formula, space group, case, functional, result
Bi2Ca5O2, "P4/mmm, No. 123", -, r²SCAN, mass per unit volume 4.959 g/cm^3; mean nearest-neighbour distance 2.563 Å; a 4.784 Å; lattice parameter c 9.515 Å; mean bond length between the Ca site and its 2 nearest neighbours 2.390 Å
Cu3Nb5, "P4/mmm, No. 123", -, PET-OMAD-S (machine-learned potential), shear modulus (VRH average) 33.19 GPa; VRH Young's modulus 93.30 GPa; stiffness matrix element C11 248.3 GPa; stiffness matrix element C12 127.1 GPa; stiffness matrix element C13 116.8 GPa; stiffness matrix element C33 263.1 GPa
InLaRb2Te4, "P2/m, No. 10", -, MS1, V/N 39.7 A^3/atom
Ag3SO4F, "P-43m, No. 215", biaxially strained by -3.6% in the (001) plane, PBEsol, V/N 13.4 A^3/atom